| formula | system | functional | remark | result |
|---|---|---|---|---|
| hydrogenated amorphous carbon with 36 atomic percent hydrogen (simulated as C96H54) | one He atom, at one cell's bottleneck, in a ring of 21 C atoms, centred 1.48 Å from the nearest atom of the undisturbed glass, closest contact He to H 1.77 Å | rev-vdW-DF2 on r²SCAN+rVV10 geometries | not checked against measurements; the glass is a bond-switching model | permeation energy barrier ΔE_perm (top of the easiest pathway through the glass, with the free gas as zero) 0.51 eV; diffusion barrier (highest point on the lowest-barrier path through the glass, relative to the lowest-energy site) 0.58 eV |
| low-density amorphous form of SiO2 | one CH4 molecule, at one cell's bottleneck, in a ring of 10 Si and 10 O atoms, centred 2.07 Å from the nearest atom of the undisturbed glass, closest contact H to O 2.31 Å | r²SCAN+rVV10 | not checked against measurements; the glass is a bond-switching model | permeation energy barrier ΔE_perm (top of the easiest pathway through the glass, with the free gas as zero) 0.86 eV; diffusion barrier (highest point on the lowest-barrier path through the glass, relative to the lowest-energy site) 1.13 eV; ZPVE contribution to the permeation energy barrier 0.11 eV |
| non-crystalline SiOCN with 11 atom % H (represented by Si40O40N18C10H14) | one NO molecule, at one cell's bottleneck, in a ring of 8 Si, 1 C, 2 N and 5 O atoms, centred 2.2 Å from the nearest atom of the undisturbed glass, closest contact O to H 2.24 Å | PBE0-D3(BJ) on r²SCAN+rVV10 geometries | not checked against measurements; the glass is a bond-switching model; the search can miss sites where the gas takes an electron or reacts; the top is approximate, as no saddle converged | permeation energy barrier ΔE_perm (top of the easiest pathway through the glass, with the free gas as zero) 0.13 eV; diffusion barrier (highest point on the lowest-barrier path through the glass, relative to the lowest-energy site) 0.42 eV |
| ZrO2 in the amorphous state | one Kr atom | r²SCAN+rVV10 | not checked against measurements; a learned potential made the glass; may be too low, as a cell with no path isn't counted; in some cells a lower path may be missing, or one of the path's saddles is unconfirmed, so the barrier may be too low | 4-cell median of the bottleneck energy on the easiest permeation path through the glass, relative to the permeant in vacuum 6.21 eV; E_perm incl. ZPE (top of easiest path through the glass vs. free gas, median of 4 cells) 6.24 eV; median diffusion activation energy ED (4 cells, maximum along the most favourable pathway through the glass, measured from the most stable site) 4.19 eV; diffusion barrier height ΔE‡ + ΔZPE (highest point of the easiest path through the glass minus the lowest site, median of 4 cells) 4.19 eV |
| non-crystalline SiBCN with 8 atom % H (represented by Si28B24N54C8H10) | one N2 molecule, at one cell's bottleneck, in a ring of 3 Si, 2 B, 1 C and 4 N atoms, centred 1.17 Å from the nearest atom of the undisturbed glass, closest contact N to N 2.26 Å | PBE0-D3(BJ) on r²SCAN+rVV10 geometries | not checked against measurements; the glass is a bond-switching model; for the intact gas, which may also react with the glass; counted from a lower form of the glass | permeation energy barrier ΔE_perm (top of the easiest pathway through the glass, with the free gas as zero) 4.10 eV; diffusion barrier (highest point on the lowest-barrier path through the glass, relative to the lowest-energy site) 4.30 eV |
| carbon-doped oxide (SiCOH) with one CH3 per Si (amorphous Si22C22O33H66 model) | one Ne atom, at one cell's bottleneck, centred 1.87 Å from the nearest atom of the undisturbed glass, closest contact Ne to H 2.29 Å | r²SCAN on r²SCAN+rVV10 geometries | not checked against measurements; the glass is a bond-switching model; the gas only turns or shifts at the saddle | permeation energy barrier ΔE_perm (top of the easiest pathway through the glass, with the free gas as zero) 0.10 eV; diffusion barrier (highest point on the lowest-barrier path through the glass, relative to the lowest-energy site) 0.16 eV |
| fluorinated silica glass (SiOF) at 7 at.% F (simulated as Si36F8O68) | one Ar atom, at one cell's bottleneck, in a ring of 7 Si and 7 O atoms, centred 2.01 Å from the nearest atom of the undisturbed glass, closest contact Ar to O 2.72 Å | PBE0-D3(BJ) on r²SCAN+rVV10 geometries | not checked against measurements; the glass is a bond-switching model | permeation energy barrier ΔE_perm (top of the easiest pathway through the glass, with the free gas as zero) 0.91 eV; diffusion barrier (highest point on the lowest-barrier path through the glass, relative to the lowest-energy site) 1.15 eV |
| organosilicate glass (SiCOH) with one methyl group to three Si (modelled as Si30C10O55H30) | one Cl2 molecule, at one cell's bottleneck, in a ring of 9 Si and 9 O atoms, centred 2.11 Å from the nearest atom of the undisturbed glass, closest contact Cl to O 2.58 Å | r²SCAN+rVV10 | not checked against measurements; the glass is a bond-switching model; a lower path may be missing | permeation energy barrier ΔE_perm (top of the easiest pathway through the glass, with the free gas as zero) 0.83 eV; diffusion barrier (highest point on the lowest-barrier path through the glass, relative to the lowest-energy site) 1.33 eV; ZPVE contribution to the permeation energy barrier 0.04 eV |
| BPSG (Si28B6P4O75 model, Si:B:P = 14:3:2) | one CO2 molecule, at one cell's bottleneck, in a ring of 5 Si, 1 B, 1 P and 7 O atoms, centred 2.19 Å from the nearest atom of the undisturbed glass, closest contact O to B 2.41 Å | PBE0-D3(BJ) on r²SCAN+rVV10 geometries | not checked against measurements; the glass is a bond-switching model | permeation energy barrier ΔE_perm (top of the easiest pathway through the glass, with the free gas as zero) 0.64 eV; diffusion barrier (highest point on the lowest-barrier path through the glass, relative to the lowest-energy site) 1.03 eV |
| HfSiO4 in the amorphous state | one Ne atom, at one cell's bottleneck, in a ring of 3 Hf, 2 Si and 5 O atoms, centred 2.01 Å from the nearest atom of the undisturbed glass, closest contact Ne to O 2.39 Å | rev-vdW-DF2 on r²SCAN+rVV10 geometries | not checked against measurements; a learned potential made the glass | permeation energy barrier ΔE_perm (top of the easiest pathway through the glass, with the free gas as zero) 0.94 eV; diffusion barrier (highest point on the lowest-barrier path through the glass, relative to the lowest-energy site) 0.98 eV |
| hydrogenated amorphous silicon carbonitride (a-SiCN:H, 21 at.% H, Si46N32C26H28 cell) | one Kr atom, at one cell's bottleneck, in a ring of 8 Si, 4 C and 4 N atoms, centred 1.57 Å from the nearest atom of the undisturbed glass, closest contact Kr to H 2.20 Å | r²SCAN on r²SCAN+rVV10 geometries | not checked against measurements; the glass is a bond-switching model | permeation energy barrier ΔE_perm (top of the easiest pathway through the glass, with the free gas as zero) 2.98 eV; diffusion barrier (highest point on the lowest-barrier path through the glass, relative to the lowest-energy site) 3.02 eV |
| Si4O5N2 in the amorphous state | one CH4 molecule | rev-vdW-DF2 on r²SCAN+rVV10 geometries | not checked against measurements; a learned potential made the glass | 5-cell median of the bottleneck energy on the easiest permeation path through the glass, relative to the permeant in vacuum 2.79 eV; median diffusion activation energy ED (5 cells, maximum along the most favourable pathway through the glass, measured from the most stable site) 2.77 eV |
| TiO2 in the amorphous state | one H2O molecule, at one cell's bottleneck, in a ring of 5 Ti and 5 O atoms, centred 1.4 Å from the nearest atom of the undisturbed glass, closest contact H to O 1.41 Å | rev-vdW-DF2 on r²SCAN+rVV10 geometries | not checked against measurements; a learned potential made the glass; bonds of the glass change; for the intact gas, which may also react with the glass | permeation energy barrier ΔE_perm (top of the easiest pathway through the glass, with the free gas as zero) 0.90 eV; diffusion barrier (highest point on the lowest-barrier path through the glass, relative to the lowest-energy site) 1.48 eV |
| p-OSG (SiCOH) with 2 CH3 per 3 Si (cell composition Si27C18O45H54) | one CO molecule, at one cell's bottleneck, centred 3.03 Å from the nearest atom of the undisturbed glass, closest contact O to H 2.97 Å | rev-vdW-DF2 on r²SCAN+rVV10 geometries | not checked against measurements; the glass is a bond-switching model; the gas only turns or shifts at the saddle; the top is approximate, as no saddle converged | permeation energy barrier ΔE_perm (top of the easiest pathway through the glass, with the free gas as zero) -0.12 eV; diffusion barrier (highest point on the lowest-barrier path through the glass, relative to the lowest-energy site) 0.08 eV |
| borosilicate glass (BSG) with 4 B atoms per 15 Si atoms (Si30B8O72 cell) | one Ar atom, at one cell's bottleneck, in a ring of 7 Si, 3 B and 10 O atoms, centred 2.34 Å from the nearest atom of the undisturbed glass, closest contact Ar to B 2.71 Å | r²SCAN+rVV10 | not checked against measurements; the glass is a bond-switching model | permeation energy barrier ΔE_perm (top of the easiest pathway through the glass, with the free gas as zero) 0.43 eV; diffusion barrier (highest point on the lowest-barrier path through the glass, relative to the lowest-energy site) 0.72 eV; ZPVE contribution to the permeation energy barrier 0.02 eV |
| Si32C16O48H32 supercell representing OSG (SiCOH) with one CH2 bridge per three oxygen bridges | one CH4 molecule, at one cell's bottleneck, in a ring of 8 Si, 2 C and 6 O atoms, centred 1.49 Å from the nearest atom of the undisturbed glass, closest contact H to H 2.07 Å | r²SCAN on r²SCAN+rVV10 geometries | not checked against measurements; the glass is a bond-switching model | permeation energy barrier ΔE_perm (top of the easiest pathway through the glass, with the free gas as zero) 1.10 eV; diffusion barrier (highest point on the lowest-barrier path through the glass, relative to the lowest-energy site) 1.15 eV |